| Formula | System | Theory | Remark | Energy of the highest occupied molecular orbital [eV] | LUMO level (possibly a diffuse orbital) [eV] | Implicit solvation energy [kJ mol⁻¹] | Molecular dipole moment referenced to the center of mass [D] |
|---|---|---|---|---|---|---|---|
| monocation [Ga(H₃SiO₄)₂(H₂O)₄]⁺ in water solution | octahedral, singlet, ligand bound by 2 O, protonated at O ×6; ligand, in any protonation state: silicate | ωB97M-V/SMD//B3LYP-D4 with no outer waters | - | -11.354 | 0.313 | -330.8 | 3.33 |
| aqueous [CoF₃(OH)(H₂O)₂]⁻ ion | singlet state, octahedral geometry | ωB97M-V/SMD//B3LYP-D4 with no outer waters | a species may have a lower form | -9.900 | 0.677 | -365.6 | 9.21 |